Simulation summary

- CoAs [P63/mmc], (10-12) surface: DFT (r2SCAN) workfunction 5.14 eV
- Ba24CrHf5O36 [P-1]: r2SCANh (remark: the magnetic order is undecided) largest atom-resolved magnetic moment 1.72 μ_B, μ_0M_s 0.02 T
- NP3V5 [P63/mcm], (11-22) slab: DFT (r2SCAN) workfunction 4.33 eV
- BiMg2O6P [Cmcm]: hybrid DFT (HSE06) theoretical band gap 5.08 eV
- NaO2V [R-3m]: DFT (r2SCAN) elongation ratio of the Wulff shape 1, Wulff shape flatness 1.02, percentage of total facet area from the dominant form in the equilibrium morphology 93 %, Wulff-averaged surface energy 0.94 J m-2, ΔE_f (5 nm particle) -2.318 eV/atom, sphericity of the Wulff shape 0.83
- Pb8Ge7VF48 [P-1]: PBE0 (remark: the magnetic order is undecided) total magnetic moment per atom 0.02 Bohr magnetons per atom
- Ca3Ga4O9 [P-1], carriers: electrons: HSE06 with spin-orbit coupling where it matters, over all directions CBM effective mass 0.40 m₀
- BaGePd [P213]: DFT (r2SCAN) total magnetic moment per atom 0.00 Bohr magnetons per atom
- GePtSe [Pca21]: hybrid DFT (HSE06) theoretical E_g^dir 1.54 eV, theoretical band gap with SOC 0.91 eV
- CaFeF5 [P21/c], (10-2) surface: r2SCAN+U VBM depth below vacuum 8.31 eV
- Ca2AgSn2 [C2/m]: DFT (r2SCAN) mean atomic volume 27.0 A^3/atom
- InO2Sn [R-3m]: r2SCAN+rVV10 total magnetic moment per atom 0.00 Bohr magnetons per atom
- O7V2Y2 [I-4m2]: DFT-PBEsol total magnetic moment per atom 0.18 Bohr magnetons per atom
- I4LiY [P2/c]: DFT (r2SCAN) total magnetic moment per atom 0.00 Bohr magnetons per atom
- RhScSi2 [Pnma], (0 1 1) slab: DFT (r2SCAN) surface energy σ 1.84 J m-2
- N24ReSi17 [Pm]: DFT (r2SCAN) mean atomic volume 10.6 A^3/atom
- CFKO3Zn [P-6c2]: r2SCAN+rVV10 shear modulus 23 GPa, tensile modulus 61 GPa
- T′-La2PdO4 [I4/mmm]: r2SCAN+rVV10 total magnetic moment per atom 0.00 Bohr magnetons per atom
- SmCuPb [P63mc]: DFT (r2SCAN) mean atomic volume 23.3 A^3/atom
- Ga7Te10 [R32]: DFT (r2SCAN) compression modulus 21 GPa
- Ga2Sc3Zn [P-3m1], (11-20) slab: DFT (r2SCAN) workfunction 3.98 eV
- GdI6Sb [R3]: r2SCAN+rVV10 shear modulus 7 GPa, tensile modulus 18 GPa
- Bi3SbTe6 [P21/m], sodium on the antimony site: the study of a defect in HSE06 (with r2SCAN+rVV10's lattice and size correction) acceptor transition level of the defect above the valence band maximum (HSE06) 0.36 eV, deepest defect level from the nearest band edge (HSE06) 0.36 eV
- GeNb3Te6 [Pnma]: r2SCAN+D4 (remark: the magnetic order is undecided) largest atom-resolved magnetic moment 0.18 μ_B, μ_0M_s 0.00 T, absolute spin polarisation at the Fermi level 0.00 %, ferromagnetic stabilization energy relative to the lowest competing magnetic order -4 meV per magnetic atom
- Nd2W3O12 [C2/c]: the study of doping limits (r2SCAN, against HSE06's band edges) E_CBM − E_pin for n-type doping 0.35 eV, p-type pinning energy relative to the VBM 2.24 eV
- Ca2Hf3O8 [C2/m], zinc at an interstitial site: r2SCAN, against HSE06's band edges donor depth below E_c 1.61 eV, acceptor transition level relative to the valence band maximum 5.19 eV, ionization energy of the deepest defect level, measured from the nearer band edge 1.61 eV
- Mg9Si5 [P63/m]: DFT (r2SCAN) total magnetic moment per atom 0.00 Bohr magnetons per atom
- SmCuS2 [P21/c], (011) surface: DFT (r2SCAN) surface energy σ 0.62 J m-2
- Ca2GaSe5Tm [Cmc21]: hybrid DFT (HSE06) (remark: 4f levels left out) theoretical E_g^dir 2.32 eV
- C3Nb2Ti2 [R-3m]: DFT (r2SCAN) shear modulus 154 GPa, tensile modulus 382 GPa
- AlPt6Ta [P4/mmm]: DFT (r2SCAN) shear modulus 106 GPa, tensile modulus 280 GPa
- LiIr3 [Imm2], (001) surface: DFT (r2SCAN) surface energy σ 2.34 J m-2